At the DD-PBE0 on HSE06 geometries level, the vacancy–lanthanum complex (VO–LaZr) in m-ZrO₂ (charge 0, spin 1/2, on the O site with 3 Zr at a mean 2.09 Å, about C1 symmetry, nucleus: Zr with 6 O at 2.07 to 2.17 Å, 3.6 Å from the atom with the most spin) (remark: not checked against measurements) shows a ⁹¹Zr quadrupole coupling constant C_Q of -55.6 MHz.

At the r2SCAN on HSE06 geometries level, the oxygen–tantalum complex (Oᵢ–Ta_Hf) in ordered Hf₀.₅Zr₀.₅O₂ (Pc) (polar orthorhombic phase, Hf and Zr in alternate (001) planes, charge -2, spin 1/2, about C1 symmetry, nucleus: Zr with 7 O at 2.03 to 2.30 Å, 3.42 Å from the atom with the most spin) (remark: not checked against measurements) shows a ⁹¹Zr quadrupole coupling constant C_Q of 32.9 MHz.